DFT results

formula & space group & system & functional & result \\
\hline
KCdSb3O6 & R3 & - & r2SCAN meta-GGA & formation enthalpy -1.29 eV per atom \\
TiCu2P & Cmcm & - & r2SCAN meta-GGA & net spin moment 0.00 μB per atom \\
ScSCl & Pmmn & - & HSE06 hybrid DFT & calculated E$_{gap}$ 3.07 eV \\
MoCrP2 & Imm2 & - & r2SCAN meta-GGA & crystal density 6.41 g/cm^3; atomisation energy per atom 4.48 eV per atom; DOS(E$_F$) 0.466 per eV per atom \\
cubic CaGe$_2$S$_5$ & Fd$\bar{3}$m, no. 227 & - & r2SCAN+rVV10 & crystal density 3.04 g/cm^3; decomposition energy (negative if stable) 71 meV per atom; atomisation energy per atom 4.07 eV per atom \\
double perovskite Ba$_2$LuO$_6$Sb & - & - & HSE06 hybrid DFT & formation enthalpy -2.75 eV per atom \\
Sb2TeSe2 & P3m1 & - & rev-vdW-DF2 & crystal density 5.93 g/cm^3; decomposition energy (negative if stable) 9 meV per atom \\
orthorhombic ordered Na$_{0.5}$Li$_{0.5}$Cl & Pmc2$_1$, no. 26 & - & r2SCAN+rVV10 & formation enthalpy -2.06 eV per atom \\
Li2AgAl2 & R-3m & - & r2SCAN meta-GGA & crystal density 3.84 g/cm^3; decomposition energy (negative if stable) -11 meV per atom; atomisation energy per atom 2.87 eV per atom; DOS(E$_F$) 0.17 per eV per atom \\
rhombohedral DyNaO$_6$Ti$_2$ & R3, no. 146 & - & DFT (PBEsol) & V/N 11.1 Å³ per atom \\
monoclinic tin(II) chloride fluoride & P2$_1$/m, no. 11 & window: 120 400 & rev-vdW-DF2 & phonon frequency ω of the strongest Raman-active mode with 120 < ω < 400 cm⁻¹ 220 cm⁻¹; highest Γ-point phonon frequency without LO–TO splitting 310 cm⁻¹ \\
tetragonal Pb$_2$S$_4$Zr & I4/mmm, no. 139 & - & r2SCAN+rVV10 & V/N 25.7 Å³ per atom \\
orthorhombic ordered Ta$_{0.5}$Nb$_{0.5}$ & Cmme, no. 67 & - & r2SCAN meta-GGA & formation enthalpy 0.00 eV per atom \\
tetragonal Ba$_5$Nb$_8$O$_{18}$ & P4/mmm, no. 123 & - & r2SCAN meta-GGA & formation enthalpy -2.96 eV per atom \\
BeSO4 & P-43n & - & r2SCAN+rVV10 & B$_0$ 28 GPa; modulus of rigidity 29 GPa; elastic modulus 65 GPa \\
hexagonal Cl$_6$ErPm & P$\bar{6}$, no. 174 & - & r2SCAN meta-GGA & V/N 24.3 Å³ per atom \\